First-principles data

We ran r²SCAN on InGa5P2Sb4 [No. 156] and found that its volume is 27 Å³ per atom.

When Y2Hf2Rh3 [No. 166] is calculated with r²SCAN, the density of states within about 0.2 eV of the Fermi level is 0.458 states/eV per atom.

When CrB-type NbB (+3% biaxial strain in the (010) plane, other dimensions held) is calculated with r²SCAN, the density of states within about 0.2 eV of the Fermi level is 0.233 states/eV per atom, the mean Fermi velocity is 5.635 10⁵ m/s, the energy relative to the unstrained cell is 40.87 meV/atom and the mean in-plane stress, positive in tension is 18.01 GPa.

When TeBr [No. 2] is calculated with HSE06@PBE, the calculated smallest direct gap is 1.559 eV.

When Mn3FeCo4 [No. 123] is calculated with GGA-PBEsol, the lattice constant a is 2.808 Å, the lattice constant c is 11.25 Å, the density is 8.540 g/cm³ and the mean distance to the nearest neighbour is 2.427 Å.

We ran r²SCAN+D3(BJ) on BiSe2 [No. 2] (at 2 GPa) and found that its hole mass (harmonic mean over directions) is 0.284 m_e.

When Pb5S2SeTe2 [No. 107] (+1.6% biaxial strain in the (110) plane) is calculated with HSEsol, the calculated smallest direct gap is 0.952 eV.

When TaIr5 [C2/m] is calculated with GGA-PBEsol, the elastic Debye temperature is 419.8 K.

When Mg3Al2SiO8 [No. 8] (+1% biaxial strain in the (010) plane) is calculated with WC, the calculated smallest direct gap is 3.571 eV.

When CdSn2Se2Te [No. 69] is calculated with r²SCAN, the density of states within about 0.4 eV of the Fermi level is 0.187 states/eV per atom.

We ran SevenNet-0 (machine-learned potential) on TiRuO4 [No. 12] and found that its shear modulus (Hill average) is 36.12 GPa, its Young's modulus (Hill average) is 100.6 GPa, its Poisson's ratio (Hill average) is 0.393, its longitudinal speed of sound in a polycrystal is 6.612 km/s, its transverse speed of sound in a polycrystal is 2.777 km/s and its elastic Debye temperature is 402.0 K.

We ran HSE12s on Ag3AuS2 [No. 155] and found that its calculated smallest direct gap is 2.557 eV and its hole mass (harmonic mean over directions) is 0.816 m_e.

When Ba2MgSeO6 [Fm-3m] (+2.4% biaxial strain in the (001) plane) is calculated with r²SCAN, the calculated band gap is 1.3 eV.

We ran r²SCAN on La2FePdGe4 [No. 38] (spins ferromagnetic) and found that its energy of formation is -0.7 eV per atom.

We ran SevenNet-l3i5 (machine-learned potential) on In3Ga4N4As3 [R3m] and found that its bulk modulus is 84 GPa.

As measured, unstrained BiSe (P-3m1) has a = 5.99 Å (298 K). As measured, unstrained BiSe (hexagonal, P-3m1) has a density of 8.4 g/cm³. When nevskite (BiSe) (-0.75% uniaxial strain along [1-100]) is calculated with r²SCAN+D3(BJ), the lattice constant a is 4.193 Å, the lattice constant c is 23.45 Å, the density is 7.990 g/cm³, the mean distance to the nearest neighbour is 2.916 Å, the shortest distance from Se to its first shell of neighbours is 2.850 Å and the longest distance from Se to its first shell of neighbours is 3.094 Å.

We ran HISS on Co5CuIn6 [No. 65] and found that its net moment is 0.7 μB per atom.

When Si3Te4 [R-3m] is calculated with vdW-DF-cx, the density of states within about 0.2 eV of the Fermi level is 0.413 states/eV per atom.

When CrPtAl [P63/mmc] is calculated with MACE-MPA-0 (machine-learned potential) (remark: not the ground state; without LO-TO splitting), the top optical phonon is 334 cm⁻¹.

When Cu3O2 [No. 166] is calculated with r²SCAN-L, the density of states within about 0.2 eV of the Fermi level is 0.438 states/eV per atom, the spin polarisation near the Fermi level is -9.27 % and the largest spin moment on one atom is 0.213 μB.

When BaLa2Ir [R-3m] is calculated with GGA-PBEsol, the volume is 38 Å³ per atom.

We ran HSE on Fe6In2SnPb3 [No. 44] (at 6 GPa) (remark: not the ground state) and found that its density of states within about 0.4 eV of the Fermi level is 0.327 states/eV per atom, its spin polarisation near the Fermi level is -8.16 % and its largest spin moment on one atom is 2.897 μB.

When YPd5Al2 [No. 139] (at 5 GPa) is calculated with GGA-PBEsol, the volume is 15 Å³ per atom.

When corundum-type Mg4Ta2O9 (P-3c1 order with 67% unlike pairs) is calculated with r²SCAN, the calculated band gap is 4.5 eV.

When LuScMn4C4 [No. 22] (+3.6% biaxial strain in the (001) plane, other dimensions held) is calculated with r²SCAN, the mean distance to the nearest neighbour is 2.042 Å, the shortest distance from C to its first shell of neighbours is 1.917 Å and the longest distance from C to its first shell of neighbours is 2.052 Å.

We ran optB88-vdW on Pd6AuCu2Sn3 [Pmmm] (remark: doubtful: it includes the strain energy of another functional's geometry) and found that its energy of formation is -0.3 eV per atom.

When CdSnMg2O4 [No. 25] is calculated with MS0, the median energy of the optical transitions is 4.457 eV.

When NaBaCoH6 [F-43m] is calculated with PET-OMat-S (machine-learned potential), the energy of formation is -0.4 eV per atom.

When SnGe3Se2Te2 [No. 6] (+6.75% shear strain between [010] and [001]) is calculated with rev-vdW-DF2, the mean distance to the nearest neighbour is 2.700 Å, the shortest distance from Ge to its first shell of neighbours is 2.569 Å and the longest distance from Ge to its first shell of neighbours is 3.307 Å.

We ran PET-OMat-S+D3(BJ) (machine-learned potential) on In7GaP5As3 [No. 156] and found that its energy of formation is -0.2 eV per atom.

When Sr2MnReO6 [Fm-3m] (at 8 GPa) is calculated with MACE-MPA-0 (machine-learned potential), the volume is 13 Å³ per atom.

We ran r²SCAN on K2TaBr6 [No. 225] and found that its density of states within about 0.2 eV of the Fermi level is 0.965 states/eV per atom, its shear modulus (Hill average) is 7.44 GPa, its Young's modulus (Hill average) is 19.20 GPa, its elastic constant C11 is 21.58 GPa, its elastic constant C12 is 12.07 GPa and its elastic constant C44 is 10.05 GPa.